Within DFT-PBEsol, Ag2CdSe4Sn (I-42m) (+4.5% isotropic strain within the (110) plane) is found to have an elastic strain energy of 25.18 meV per atom and a mean in-plane normal stress in the tension-positive convention of 3.316 GPa.
AsIn3S3 (Cm) (ε_[001] = +3%, uniaxial) was studied in r²SCAN+D4, where its elastic strain energy equals 3.786 meV per atom and its axial stress under uniaxial loading (tensile positive) equals 1.469 GPa.
Within N12, AlGa2N4Sc (Pmm2) (ε_[100] = +3%, uniaxial) is found to have an elastic strain energy of 7.827 meV per atom and an axial stress under uniaxial loading (tensile positive) of 7.025 GPa.
Within rVV10, Sn3GeS2Se6 (P3m1) (-1.2% uniaxial strain along [1-100]) is found to have an elastic strain energy of 0.946 meV per atom and an axial stress under uniaxial loading (tensile positive) of -1.000 GPa.
wurtzite BP (P63mc) (+2.25% biaxial strain in the (11-20) plane) was studied in PET-OMAD-S (machine-learned potential), where its elastic strain energy equals 14.44 meV per atom and its mean in-plane normal stress in the tension-positive convention equals 8.570 GPa.
Within DFT-PBEsol, AuSn2 (Pnnm) (+4.5% biaxial strain in the (010) plane) (remark: doubtful) is found to have an elastic strain energy of 9.619 meV per atom.
MoPt2-type Pt2W (ε_[100] = -0.75%, uniaxial) was studied in EAM (force field), where its elastic strain energy equals 0.455 meV per atom and its axial stress under uniaxial loading (tensile positive) equals -1.222 GPa.
Na (Im-3m) (-0.75% biaxial strain in the (111) plane) was studied in DFT-HSE06 (remark: doubtful: the k-mesh, or the interpolation on it, may be too coarse), where its elastic strain energy equals 0.247 meV per atom.